Crystal  Case  Functional  Remark  Ea(vacancy hop) − Ea(Nb self-hop), from barrier difference minus vacancy binding [eV]
Cu_Nb substitutional defect in amorphous NbN  averaged over sites  PBEsol on r²SCAN geometries  not checked against measurements; a learned potential made the glass; some hops differ from the host atom's; some hops end in hardly any well; only 2 sites gave a value; sites were chosen for an easy hop of the host's atom  -2.24